Calculated properties

rev-vdW-DF2 predicts that monoclinic Ge₂S₂SeTe [Pm] (+1.5% biaxial strain in (100), no Poisson relaxation) (remark: doubtful) has a ΔE vs. the undeformed cell of 4.065 meV atom⁻¹. HSE06 gives rhombohedral Ta₂Al₃Ti₂ [R3̄m] a near-Fermi-level density of states (DOS, window half-width ≈ 0.2 eV) of 0.610 states/eV per atom, a Hill shear modulus of 30.92 GPa, a polycrystalline Young's modulus (Hill) of 86.34 GPa, a c11 of 220.8 GPa, a c12 of 109.6 GPa and a c13 of 77.95 GPa. HSE06+BSE gives trigonal TiP₂O₆F₂ [P3̄] (at a pressure of 1 GPa) an electron–hole binding energy of the lowest direct excitonic state of 1.356 eV, a lowest dipole-allowed exciton energy of 3.618 eV and an index of refraction at 589 nm (excitons included) of 1.929. LDA predicts that a freestanding sheet of copper dichloride (uniaxial strain of -1.2% in the sheet plane, transverse to the shortest primitive vector) has a calculated energy band gap of 0.0 eV. HISS predicts that cubic Ti₇Co [Im3̄m] has a calculated energy band gap of 0.0 eV. r²SCAN predicts that monoclinic Co₃Pt₂Cu [C2/m] (biaxially strained by -1.5% in the (001) plane) has a lattice parameter along the a axis of 8.332 angstrom, a length of lattice vector b of 2.631 angstrom, a length of lattice vector c of 7.443 angstrom, a density ρ of 13.94 g/cm3, an average nearest-neighbor distance ⟨d_NN⟩ of 2.500 angstrom and a shortest Pt–X distance (X in the first shell) of 2.589 angstrom. PET-OMat-S (machine-learned potential) predicts that trigonal LiYbAg₂P₂ [P3̄m1] has a Hill shear modulus of 30.91 GPa, a polycrystalline Young's modulus (Hill) of 82.04 GPa, a c11 of 165.0 GPa, a c12 of 66.02 GPa, a c13 of 40.60 GPa and a c33 of 109.9 GPa. HSE06 gives Ag2Al2S3Te [C2] (+0.8% uniaxial strain along [001]) a V/N of 24 Å³ per atom. r²SCAN gives trigonal InB₅P₃Sb₃ [P3m1] a density ρ of 5.054 g/cm3, an average nearest-neighbor distance ⟨d_NN⟩ of 2.102 angstrom, a lattice parameter along the a axis of 3.374 angstrom, a length of lattice vector c of 20.90 angstrom and an average distance from the B site to its 4 nearest neighbors of 2.106 angstrom. BLYP gives monoclinic Ti₃V₂N₄ [C2/m] (at a pressure of 4 GPa) a V/N of 10 Å³ per atom. SevenNet-0 (machine-learned potential) gives NiCu15 [P-6m2] a V/N of 12 Å³ per atom. rev-vdW-DF2 gives trigonal GeGaPSe [P3m1] (remark: doubtful: the gap is so narrow that the bands may be inverted) an effective mass of electrons of 0.23 m0. HSE06 gives rhombohedral cadmium monosulfide [R3m] (at a pressure of 6 GPa) a ΔV/V of -8.050 %. PBEsol predicts that tetragonal V₃MoC₄ [P4/mmm] has a V/N of 9 Å³ per atom. PET-OMat-S (machine-learned potential) predicts that HfIrSn [F-43m] has a Debye temperature Θ_D from the average sound velocity of 150.2 K. SevenNet-0 (machine-learned potential) predicts that tetragonal InRhCo₂C [P4/mmm] (remark: without LO-TO splitting) has a maximum zone-center phonon frequency (no LO-TO splitting) of 382 1/cm. PBEsol predicts that rhombohedral Ru₂Ag₂Co [R3m] (all spins aligned parallel) has a V/N of 14 Å³ per atom. r2SCAN+D3(BJ) gives tetragonal Ti₄O₄TeS₃ [I4mm] (lattice parameters set to Zr₄O₄TeS₃ values) an average nearest-neighbor distance ⟨d_NN⟩ of 2.317 angstrom and an average distance from the Ti site to its 4 nearest neighbors of 2.065 angstrom. MACE-MPA-0+D3(BJ) (machine-learned potential) predicts that monoclinic MgSc₂Se₂S₂ [C2] has a Hill shear modulus of 11.91 GPa, a polycrystalline Young's modulus (Hill) of 31.94 GPa, a ν (Hill average) of 0.341, a longitudinal acoustic velocity (polycrystalline average) of 4.025 km s⁻¹, a shear sound speed (polycrystalline) of 1.979 km s⁻¹ and a Debye temperature Θ_D from the average sound velocity of 222.7 K. AM05 predicts that Rb2MnFeC6N6 [Fm-3m] (-1% uniaxial strain along [111]) has a near-Fermi-level density of states (DOS, window half-width ≈ 0.4 eV) of 0.269 states/eV per atom, an electron spin polarization in an energy window around E_F of -88.69 % and a maximum local spin moment of 0.871 μ_B. rev-vdW-DF2 predicts that monoclinic ordered Bi₄Se₀.₅S₂.₅ [C2/m] has a ΔH_f of -0.3 eV atom⁻¹. r²SCAN predicts that SnTiCl6 [Fm-3m] has a density ρ of 2.325 g/cm3, an average nearest-neighbor distance ⟨d_NN⟩ of 2.404 angstrom, a lattice parameter along the a axis of 10.27 angstrom and a mean first-shell distance ⟨R⟩ for the Cl site of 2.349 angstrom. rVV10 predicts that C22H14N2 [P21/c] (remark: without LO-TO splitting) has a maximum zone-center phonon frequency (no LO-TO splitting) of 3434 1/cm. TM predicts that orthorhombic FeMn₂Si₂ [Immm] has a near-Fermi-level density of states (DOS, window half-width ≈ 0.2 eV) of 0.524 states/eV per atom, an electron spin polarization in an energy window around E_F of -24.11 % and a maximum local spin moment of 2.742 μ_B.